| Crystal | Symmetry | Case | Functional | Result |
|---|---|---|---|---|
| ZnInYS<sub>3</sub> | Cmcm | neutral Zn<sub>In</sub>, 36 atoms per supercell | r2SCAN+rVV10 | total spin magnetic moment of the cell 1 μ_B; largest atomic spin magnetic moment 0.450 μ_B |
| CrTi<sub>3</sub>N<sub>4</sub>(11-20) slab | R-3m | 7.4 Å thin film | v2-sregTM | DOS within ~0.2 eV of E<sub>F</sub> 0.438 states/eV per atom; spin polarisation near the Fermi level -5.91 %; largest atomic spin magnetic moment 2.243 μ_B |